Simulation summary

ScNi₂Zn (space group Fm3̄m) was studied in r2SCAN, where its mean atomic volume equals 13.4 Å3/atom.
Within r2SCAN+rVV10, Y₂AgAuSe₄ (space group P6̄m2) is found to have a distance between the nearest gold and selenium atoms of 2.39 Å, a distance between the nearest silver and selenium atoms of 2.45 Å and a distance between the nearest yttrium and selenium atoms of 2.84 Å.
Within r2SCAN+rVV10, C₇H₉ClN₄O (space group P1̄) is found to have a nitrogen 2p occupation number per atom of 3.5, an occupied N 2p band centre relative to the VBM of -5.09 eV, a chlorine 3p occupation number per atom of 5.7 and an occupied Cl 3p band centre relative to the VBM of -0.60 eV.
Within r2SCAN, Cr₂Se₃ (space group P1̄) is found to have a net magnetization of 1.20 μB per atom.
Within r2SCAN, ZrFe₅Ga₇ (space group Imm2) is found to have a distance between the nearest iron and gallium atoms of 2.47 Å, a Fe–Fe nearest-neighbor distance of 2.49 Å and a distance between the nearest zirconium and gallium atoms of 2.80 Å.
Ti₂MnRu (space group Fm3̄m) was studied in r2SCAN, where its titanium 3d occupation number per atom equals 2.9, its centroid of the occupied Ti 3d PDOS (EF = 0) equals -2.01 eV, its manganese 3d occupation number per atom equals 5.9, its centroid of the occupied Mn 3d PDOS (EF = 0) equals -1.65 eV, its ruthenium 4d occupation number per atom equals 7.4 and its centroid of the occupied Ru 4d PDOS (EF = 0) equals -2.85 eV.
Mg₂NbPt₉ (space group P4/mmm) was studied in r2SCAN, where its PDOS(EF) of niobium 4d orbitals per eV per atom of Nb equals 0.47 and its PDOS(EF) of platinum 5d orbitals per eV per atom of Pt equals 0.79.
Cr₅Rh₆Cu (space group Immm) was studied in r2SCAN, where its mean atomic volume equals 13.4 Å3/atom.
Within r2SCAN, Mg₁₆PtAl₁₂ (space group Cm) is found to have a C11 of 102 GPa, a C12 of 31.5 GPa, a C13 of 36.3 GPa, a C22 of 90.1 GPa, a C23 of 45.2 GPa and a C33 of 94.3 GPa.
PrPt₃B (space group P4mm) was studied in r2SCAN (remark: 4f levels left out), where its calculated electronic band gap Eg with SOC included equals 0.00 eV.
LaFeGa₃ (space group Pm3̄m) was studied in r2SCAN, where its plasma frequency equals 1.81 eV, its RMS Fermi velocity equals 2.68 ×10⁵ m/s and its ρ0λ product equals 47.0 ×10⁻¹⁶ Ω m².
In₇IrVO₈ (space group F4̄3m) was studied in r2SCAN, where its mean atoms-in-molecules (AIM) basin volume for In equals 16.9 Å³, its mean atoms-in-molecules (AIM) basin volume for Ir equals 25.8 Å³, its mean atoms-in-molecules (AIM) basin volume for V equals 8.3 Å³ and its mean atoms-in-molecules (AIM) basin volume for O equals 14.0 Å³.
VMnRu₂ (space group P4/mmm) was studied in r2SCAN, where its principal EFG component Vzz at the V site equals -0.68 ×10²¹ V/m², its (Vxx − Vyy)/Vzz at the V site equals 0.00, its magnitude of the V quadrupole coupling constant equals 0.850 MHz, its frequency of the uppermost V NQR line equals 0.182 MHz, its principal EFG component Vzz at the Mn site equals -0.26 ×10²¹ V/m² and its (Vxx − Vyy)/Vzz at the Mn site equals 0.00.
Within r2SCAN shifted to the HSE06 gap, Sr₄CaF₁₀ (space group I4/m) is found to have a long-wavelength limit of the optical refractive index n∞ of 1.46, a high-frequency dielectric constant of 2.13, an index of refraction at 589 nm of 1.47, a long-wavelength birefringence of 0.000, an optical birefringence at 589 nm of 0.000 and a constringence of 110.
Y(CO₃)F (space group P6̄2m) was studied in HSE06, where its calculated bandgap energy equals 6.62 eV.
Ti₂MoNi (space group P4/mmm) was studied in r2SCAN, where its C11 equals 263 GPa, its C12 equals 148 GPa, its C13 equals 121 GPa, its C33 equals 293 GPa, its C44 equals 58.9 GPa and its C66 equals 113 GPa.
Within r2SCAN, Hf₂C (space group Pnma) is found to have an enthalpy of formation of -0.72 eV atom⁻¹.
Fe₂CoGe (space group F4̄3m) was studied in r2SCAN, where its PDOS(EF) of iron 3d orbitals per eV per atom of Fe equals 0.67, its PDOS(EF) of cobalt 3d orbitals per eV per atom of Co equals 0.95, its PDOS(EF) of germanium 4s orbitals per eV per atom of Ge equals 0.028 and its PDOS(EF) of germanium 4p orbitals per eV per atom of Ge equals 0.21.
Within r2SCAN, Sr2Pd2In3 (space group C2/m) is found to have a magnitude of the Pd quadrupole coupling constant of 127 MHz and a frequency of the uppermost Pd NQR line of 37.5 MHz.
Within r2SCAN, Sc₂Fe₅GeB₂ (space group P4/mbm) is found to have a PDOS(EF) of scandium 3d orbitals per eV per atom of Sc of 0.20, a PDOS(EF) of iron 3d orbitals per eV per atom of Fe of 0.69, a PDOS(EF) of germanium 4s orbitals per eV per atom of Ge of 0.036, a PDOS(EF) of germanium 4p orbitals per eV per atom of Ge of 0.16 and a PDOS(EF) of boron 2p orbitals per eV per atom of B of 0.15.
Pr₂Cu₂O₅ (space group Pbam) was studied in HSE06 (remark: 4f levels left out), where its calculated bandgap energy equals 3.17 eV.
Within r2SCAN+U, Na₃Ba₂NpO₆ (space group C2/m) is found to have a barium 5p occupation number per atom of 5.9, an occupied Ba 5p band centre relative to the VBM of -12.11 eV, a neptunium 6d occupation number per atom of 1.7, an occupied Np 6d band centre relative to the VBM of -3.69 eV, a neptunium 5f occupation number per atom of 3.6 and an occupied Np 5f band centre relative to the VBM of -1.68 eV.
KAu2SbS4 (space group I222) was studied in r2SCAN+rVV10, where its electron band mass equals 1.10 mₑ.
Within r2SCAN, BaPd(IO₃)₄ (space group P1) is found to have a hydrostatic pressure coefficient of the energy gap of 12.8 meV/GPa, a calculated derivative of the band gap with respect to ln V of -0.27 eV, a calculated derivative of the smallest direct gap with respect to ln V of -0.60 eV and a K of 21.0 GPa.
Within r2SCAN, Cs₂NaRhH₆ (space group P3̄m1) is found to have an E_above_hull of 0.0 meV/atom, a cohesive energy Ec of 2.60 eV atom⁻¹ and a volumetric mass density of 3.41 g/cc.
Ba₂PdH₄ (space group Pnma) was studied in r2SCAN shifted to the HSE06 gap, where its long-wavelength limit of the optical refractive index n∞ equals 2.48, its high-frequency dielectric constant equals 6.15, its index of refraction at 589 nm equals 2.84, its long-wavelength birefringence equals 0.061, its optical birefringence at 589 nm equals 0.172 and its optical absorption edge at 1 μm⁻¹ (direct transitions only) equals 2.46 eV.
Within r2SCAN with spin–orbit coupling, RbTlPbO3 (space group P21/m) is found to have a spin splitting of the valence band of 0.00 meV, a VB spin-splitting coefficient α of 0.00 eV Å, a magnitude of the conduction-band spin splitting of 0.00 meV and a conduction-band spin-splitting constant α of 0.00 eV Å.
Tl₂ScPaSe₄ (space group P2/m) was studied in r2SCAN+rVV10, where its principal EFG component Vzz at the Sc site equals 0.23 ×10²¹ V/m², its (Vxx − Vyy)/Vzz at the Sc site equals 0.87, its magnitude of the Sc quadrupole coupling constant equals 1.24 MHz and its frequency of the uppermost Sc NQR line equals 0.245 MHz.
C₁₀H₂₈Cl₄N₄O₄ (space group P1̄) was studied in r2SCAN+rVV10, where its mean atoms-in-molecules (AIM) basin volume for C equals 7.9 Å³, its mean atoms-in-molecules (AIM) basin volume for H equals 5.1 Å³, its mean atoms-in-molecules (AIM) basin volume for O equals 12.4 Å³, its mean atoms-in-molecules (AIM) basin volume for N equals 9.6 Å³ and its mean atoms-in-molecules (AIM) basin volume for Cl equals 35.7 Å³.
CuCr3(PO4)4 (space group Pm) was studied in r2SCAN+U, where its μ_Cu equals -0.94 μ_B.
InSiO₃ (space group P3̄1m) was studied in r2SCAN, where its mean atoms-in-molecules (AIM) basin volume for In equals 22.6 Å³, its mean atoms-in-molecules (AIM) basin volume for Si equals 2.5 Å³ and its mean atoms-in-molecules (AIM) basin volume for O equals 13.3 Å³.
Within HSE06, SrCr₅S₈ (space group Cm) is found to have a calculated bandgap energy of 0.11 eV.